[r²SCAN on HSE06 geometries] w-aluminum nitride, Al self-interstitial (Al_{i}), charge +2, spin 1/2, about C3v symmetry, nucleus: Al with 3 N at 1.83 Å and 6 Al at 2.41 Å, part of the defect and with the most spin (remark: this charge is never the stable one): aluminum-27 nuclear quadrupole coupling eQV_zz/h = -6.61 MHz, spin density integrated over the atom's Voronoi cell = 0.381 electrons
[ωB97M-V/SMD//B3LYP-D4 with no outer waters] the aqueous conversion of [Cr(HPO4)(H2O)5]⁺ (octahedral, quartet, ligand bound by 1 phosphoryl O, protonated at phosphoryl O) to [Cr(HPO4)(H2O)4]⁺ (octahedral, quartet, ligand bound by 2 phosphoryl O, protonated at phosphoryl O), balanced by liquid water; ligand, in any protonation state: phosphate (remark: not checked against measurements): ΔG⦵ at 25 °C = 1.4 kJ/mol
[ωB97X-D3(BJ)] gaseous SiFClI2⁺, doublet, cation of: chlorofluorodiiodosilane: Hirshfeld charge on Si = 0.42 e, Hirshfeld charge on F = -0.13 e, Hirshfeld charge on Cl = 0.04 e, Hirshfeld net atomic charge on each iodine = 0.34 e, Si Hirshfeld spin population = 0.01, F Hirshfeld spin population = 0.00
[RPBE] a single Ru adatom on Co(0001) under 3% of biaxial compression: nearest-neighbor Co distance at the saddle point of the minimum-barrier hop = 2.32 Å, height h at the TS of the most favorable hop, above the top atom of the clean surface = 1.87 Å, net Bader charge at the saddle point of the lowest-energy hopping path = -0.07 e, absolute Hirshfeld spin moment of the adatom at the saddle point of the easiest hop = 2.12 μ_B
[optB88-vdW//rev-vdW-DF2] splitting of chemisorbed CH3Cl into adsorbed CH3 and a chlorine adatom on Si-terminated NiSi2(111) (remark: the same calculation in rev-vdW-DF2 missed its lab check): forward activation barrier from the adsorbed reactant = 0.81 eV, Ea,app (from the gas-phase reactant) = 0.50 eV
[DFT-HSE06] tetragonal barium titanate, Ru at the Ti position (RuTi) (remark: the perfect host is probably unstable at 0 K; less sure for a partly filled d or f shell; the host's gap is unsure): (−/2−) thermodynamic transition level above the valence band edge = 2.38 eV, (−/2−) thermodynamic transition level below the conduction band edge = 0.99 eV
[HSE06 on r²SCAN geometries] amorphous In-Ga-Zn oxide (In:Ga:Zn = 2:1:2), O atom (bonded to 3 In; 3.25 Å from the defect) at an O vacancy (charge 0; the missing O was bonded to 2 In, 1 Ga and 1 Zn; nearest metals Zn at 1.5 Å, In at 1.9 Å, Ga at 2.5 Å, In at 2.6 Å and Zn at 3.1 Å) (remark: such values missed their lab check; a learned potential made the glass): nuclear quadrupole coupling constant C_Q of ¹⁷O = 5.44 MHz
[LAK on r²SCAN geometries] β-Ga2O3 (C2/m) with Hf on 8.33% of the Ga sites (3.2×10²¹ cm⁻³), periodic array of neutral dopants, site beside 6 O, at the undoped r2SCAN lattice, no spin-orbit coupling (remark: not checked against measurements): Fermi level position above the conduction band edge of the undoped host in the rigid-band approximation (RBA) at the same electron count = 1.880 eV, rigid-band density of states at the Fermi level of the undoped host at the same electron concentration = 3.6e+21 per eV per cm³
[harmonic transition-state theory on RPBE//rev-vdW-DF2] reaction Ru(CO)4* → Ru(CO)3* + CO* on Al-terminated RuAl(100) precovered with 3.7 C2H5 per nm², slab area 1.07 × 10⁻¹⁴ cm² per cell (remark: the layer rearranges into a higher form than its reference, and a lower one may exist; may be too fast, as any rise to the separated fragments isn't counted): log10 γ (reaction probability per gas-phase collision with the surface, no blocking by the layer, 300 °C) = -7.3
[r²SCAN+rVV10] polar o-phase (Pca21) Hf0.5Zr0.5O2 (100) film with 12 layers of metal ions and vacuum on both sides, polar c axis, layer-by-layer Hf/Zr ordering, no adsorbates (remark: not checked against measurements; the k-mesh can miss a band edge): ionization energy (IE) of the surface toward which the polarization points = 7.12 eV, IE of the P⁻ face = 7.58 eV, EA (positive polar face) = 3.51 eV, E_vac − E_CBM at the negative polar face = 3.97 eV, calculated band gap Eg (counting any surface states) = 3.62 eV
[transition-state theory on RPBE with r²SCAN+rVV10's prefactor] a single Ru adatom on Ta(110) with In in a quarter of its top layer (remark: not checked against measurements; the added element's arrangement is assumed): per-path rate constant for hopping in the lowest-barrier direction at 25 °C = 1.2e-16 s⁻¹, per-path rate constant for hopping in the lowest-barrier direction at 100 °C = 6.2e-11 s⁻¹, per-path rate constant for hopping in the lowest-barrier direction at 250 °C = 0.00020 s⁻¹, per-path rate constant for hopping in the lowest-barrier direction at 400 °C = 0.78 s⁻¹
[DFT-r2SCAN] zinc-blende Si0.5Ge0.5 (F-43m, No. 216), interstitial C (C_{i}), atomically ordered alloy, global-minimum geometry for each charge state q (remark: not checked against measurements): relaxation volume of the defect with charge -1, electron chemical potential at the VBM = 8.7 Å3, defect relaxation volume in charge state -1 at EF = E_CBM = 11.5 Å3, (dE_f/dε_∥)_min over orientations, (001) biaxial strain, tension positive, q = -1, EF = E_VBM = -153 meV/%, maximum dE_f/dε over defect orientations for biaxial tensile strain in the (001) plane, q = -1, EF at the VBM = 127 meV/%, minimum ∂E_form/∂ε over orientations, uniaxial tension along [110] with lateral relaxation, charge state -1, Fermi level at Ev = -75 meV/%, upper limit over orientations of the formation energy vs. tensile strain slope, uniaxial stress along [110], charge -1, Fermi energy at the valence band edge = 111 meV/%
[r²SCAN on r²SCAN+rVV10 geometries] 2×1-reconstructed Si(100) slab with both atoms of every dimer singly H-terminated, Cl atom (in Cl2Si; bonded to Si; one of 2 alike) of reacted SiCl2 (inserted into a surface Si-Si bond), 0.85 nm⁻² coverage (remark: other products may be lower): net Bader charge of the chlorine atom in the ground state = -0.75 e, Bader charge of Cl with the core hole (hole charge included) = -0.03 e, number of electrons gained by the adsorbate on core-hole formation from Bader analysis, which overestimates the charge transfer = 0.59, full span of initial-state Cl 2p3/2 XPS shifts within the set of like atoms (highest − lowest) = 0.18 eV
[rev-vdW-DF2] the reaction CH3C* → CH2C* + H* on Mo(321) (remark: not checked against measurements): reaction energy for separately adsorbed reactants and products = -0.57 eV
[PBEsol on HSE06 geometries] low quartz (silica), complex formed by Mg at the Si position and an O vacancy defect (MgSi–VO), charge -1, spin 1/2, about C1 symmetry, nucleus: Si with 3 O at 1.61 to 1.62 Å, with the most spin: spin density integrated over the atom's Voronoi cell = 0.622 electrons
[rev-vdW-DF2//r²SCAN+rVV10] amorphous MoO3 with 4.1 OH/nm² (model of the native oxide on Mo), reaction Ru(tmm)(CO)3 → Ru(tmm)(CO)2* + CO (Ru(tmm)(CO)3 = tricarbonyl(trimethylenemethane)ruthenium) at a full inhibitor layer of acetic acid (bound by AcOH + OH* → C2H3O2* + H2O; 4.1 per nm²), 1.46 nm² of surface per supercell (remark: not checked against measurements; a structure isn't fully relaxed; from a constrained structure, not a true saddle; one patch of a glass that a learned potential made; the reference layer relaxed to a lower form): activation barrier relative to the adsorbed state = 1.71 eV